| Formula | Symmetry | System | Method | Work function [eV] |
|---|---|---|---|---|
| TiNbSi4 | F222 | (110) surface, 8.4 Å film | DFT (LDA) | 4.44 |